1. Ni3Ge with 4% Zn substituted for Ge: VASP (PBEsol), unrelaxed antiphase boundary energy on the cross-slip plane 479 mJ/m², change of the lattice constant by the solute -0.0480 %